crystal	case	method	remark	result
CH3C(CH)N adsorbed on Al-terminated Al3Ta(110)	-	r2SCAN+rVV10//rev-vdW-DF2	the same calculation in rev-vdW-DF2 missed its lab check	formation energy (against CH4(g), NH3(g) and H2(g)) 3.01 eV
atomic H adsorbed on Ru(0001) precovered with 2.5 acac per nm²	1.59 nm² cell, acac: acetylacetonate	optB88-vdW//rev-vdW-DF2	the same calculation in rev-vdW-DF2 missed its lab check on clean surfaces	formation energy (against H2(g)) -0.58 eV
a-InGaZnO (In:Ga:Zn = 3:1:1) with one O atom replaced by Cl	averaged over sites, EF = CBM, ½Cl2 and ½O2 references	HISS	a learned potential made the glass; not checked against measurements; the sites that gave a value needn't be typical; some sites trap no further electrons; some of its traps are shallow in r2SCAN, and may ionise in a larger cell	formation energy (charge -1) 3.22 eV
ring species cyclo[C(CH2CH3)CH2CH2CH2CH2] adsorbed on Si-terminated IrSi(011), axes ordered b < a < c	-	rev-vdW-DF2	this method missed its lab check	formation energy (against CH4(g) and H2(g)) 3.95 eV
peroxide defect (q = +2) formed by hole self-trapping in amorphous In-Ga oxide with In:Ga = 3:1	in the few-Å vicinity of a VBM O atom, initially threefold coordinated (Ga 2.03 Å, In 2.08 Å, In 2.08 Å), electron chemical potential at the CBM, w.r.t. the pristine film	DD-PBE0	a learned potential made the glass; not checked against measurements, and a related check on crystals missed; one site in one model	formation energy (charge +2) 2.99 eV
SiF(ads) on Mo(110)	-	RPBE//rev-vdW-DF2	the same calculation in rev-vdW-DF2 missed its lab check	formation energy (against HF(g), SiH4(g) and H2(g)) -2.26 eV
F on O's site in amorphous InGaZnO4 (cooled at 270 K/ps)	at an O site originally bonded to Zn at 1.87 Å, Zn at 1.98 Å, In at 2.08 Å, In at 2.22 Å, Fermi level at the conduction band minimum, against ½F2 and ½O2	DD-PBE0	a learned potential made the glass; not checked against measurements; one site in one model; includes a lasting rearrangement of the glass	formation energy (charge -1) 0.46 eV
cyclo[C(CH2CH3)(O)CCCHCH] surface species on rhodium (211)	-	r2SCAN+rVV10//rev-vdW-DF2	the same calculation in rev-vdW-DF2 missed its lab check; the slab's lower magnetic state isn't used	formation energy (against CH4(g), H2O(g) and H2(g)) 7.22 eV
SiH2I(ads) on Cu(111)	-	r2SCAN+rVV10//rev-vdW-DF2	the same calculation in rev-vdW-DF2 missed its lab check	formation energy (against SiH4(g), HI(g) and H2(g)) -2.15 eV
one absorbed water molecule (undissociated or split into a hydroxyl pair) in an amorphous oxide with cation ratio In:Ga:Zn = 1:3:6	at a site beside a void where it rests at charge 0 as two hydroxyls, with O bonded to Ga at 1.94 Å, Zn at 1.97 Å, Zn at 2.25 Å, and O bonded to Zn at 1.95 Å, Zn at 1.97 Å, Fermi level at the conduction band minimum, against water vapour	DD-PBE0	a learned potential made the glass; not checked against measurements, and a related check on crystals missed; without dispersion; one site in one model	formation energy (charge 0) -0.61 eV
SiH2CH3(ads) on TiSi(210) (Si-term., b < c < a)	-	rev-vdW-DF2	this method missed its lab check	formation energy (against CH4(g), SiH4(g) and H2(g)) -0.84 eV
one added water molecule (whole or as two hydroxyls) in amorphous In-Zn oxide (In:Zn = 1:3)	at a site beside a void where it rests at charge 0 as two hydroxyls, with O bonded to Zn at 2.00 Å, Zn at 2.20 Å, In at 2.30 Å, and O bonded to Zn at 2.04 Å, Zn at 2.15 Å, Zn at 2.19 Å, Fermi level at the conduction band minimum, against water vapour	HISS	a learned potential made the glass; not checked against measurements, and a related check on crystals missed; without dispersion; one site in one model	formation energy (charge 0) -1.04 eV
interstitial Cl in amorphous In2O3	at a site where it rests at charge -1 as a chloride ion, with Cl bonded to In at 2.67 Å, In at 2.73 Å, In at 2.75 Å, In at 2.77 Å, In at 2.90 Å, Fermi level at the conduction band minimum, against ½Cl2	DD-PBE0	a learned potential made the glass; not checked against measurements; one site in one model	formation energy (charge -1) -0.32 eV
IrH(ads) on Ir(111)	-	rev-vdW-DF2	this method missed its lab check	formation energy (against Ir(s) and H2(g)) 1.27 eV
CH3C(C)CH(ads) on Al3Ti(110) with Al termination	-	rev-vdW-DF2	this method missed its lab check	formation energy (against CH4(g) and H2(g)) 4.06 eV
atomic P adsorbate/tetragonal WSi2(112) (Si-terminated)	-	rev-vdW-DF2	this method missed its lab check; the surface itself rearranges	formation energy (against PH3(g) and H2(g)) -1.14 eV